Crystal; Case; Method; Remark; Result
Sc at the Σ5 (001) twist grain boundary in fcc Cu; one solute atom per 0.64 nm²; DFT (PBEsol); "only its sign in r2SCAN was checked against measurements; may depend strongly on the coverage"; change in Griffith work of interfacial separation per solute atom (Rice-Wang, negative if embrittling), solute at the energetically preferred site on either fracture surface -0.02 eV
interfacial Ti in the Cu(111)/TaN(111) coincidence cell (rocksalt TaN terminated by Ta); 0.72 nm² of interface per solute atom, surface cell ratio 13:9, relative rotation 13.9°, residual TaN strain -2.3% / -2.3%; RPBE; "the same calculation in r2SCAN missed its lab check; an idealized interface, with no sites tried inside the TaN; the partner has distorted; the conductor would break within itself first"; Rice-Wang change in work of separation per solute atom, solute on the TaN fracture surface (negative if embrittling) 0.45 eV
Al substituting for Si at the (101) twin boundary in C54 TiSi2; one solute atom per 0.80 nm², with a the shortest axis and c the longest; DFT (r2SCAN); "not checked against measurements; the host has moments that may be an artifact"; "change in Griffith work of interfacial separation per solute atom (Rice-Wang, negative if embrittling), solute at the energetically preferred site on either fracture surface -0.19 eV; change in work of separation per area, solute in the most favourable surface site on either side of the fracture -0.04 J/m2; ΔE_seg,surf vs substitutional site in bulk TiSi2, most stable site on either fracture surface, negative if bound -0.47 eV"
La at the Σ3 (111)[1-10] symmetric tilt grain boundary in bcc Mo; one solute atom per 0.69 nm²; DFT (PBEsol); only its sign in r2SCAN was checked against measurements; change in Griffith work of interfacial separation per solute atom (Rice-Wang, negative if embrittling), solute at the energetically preferred site on either fracture surface -3.13 eV